Simulation summary

With r²SCAN+rVV10, we obtain for polar orthorhombic (Pca21) HfO2 with Mg on 3.12% of the cation sites and compensating vacancies on 1.56% of the O sites (stress-free, one quasi-random Hf31MgO63 cell) (remark: not checked against measurements) an a-axis length of 5.223 Å, a b lattice parameter of 5.015 Å and a c-axis lattice constant of 5.055 Å.

With DFT (PBEsol), we obtain for Zn and Ti co-doped wurtzite AlN (8.33% and 8.33% of cation sites, respectively) ((0001) film at 0% biaxial strain, one quasi-random Al40Zn4Ti4N48 cell) (remark: not checked against measurements) an a-axis length of 3.145 Å and a c-axis lattice constant of 4.993 Å.

With DFT (r2SCAN), we obtain for polar orthorhombic HfO2 with Ti substituting for 18.8% of the cations (stress-free, one quasi-random Hf26Ti6O64 cell) (remark: not checked against measurements) an a-axis length of 5.251 Å, a b lattice parameter of 4.973 Å and a c-axis lattice constant of 5.023 Å.

With hybrid DFT (HSE06), we obtain for Li and Hf co-doped wurtzite GaN (12.5% and 25% of cation sites, respectively) (stress-free, one quasi-random Ga30Hf12Li6N48 cell) (remark: not checked against measurements) an a-axis length of 3.326 Å and a c-axis lattice constant of 5.128 Å.